Calculated properties

Within PET-OMAD-S (machine-learned potential), CsSrScI6 (space group P312) is found to have a C44 of 3.22 GPa, a Poisson's ratio (Hill) of 0.386, a longitudinal wave velocity of the polycrystalline aggregate of 1.785 km s⁻¹, a polycrystalline shear wave velocity of 0.769 km s⁻¹ and a Debye temperature derived from elastic moduli of 70.08 K.

Hf2TeSeS8 (space group P-1) was studied in SevenNet-l3i5+D3(BJ) (machine-learned potential), where its formation enthalpy equals -0.79 eV/atom.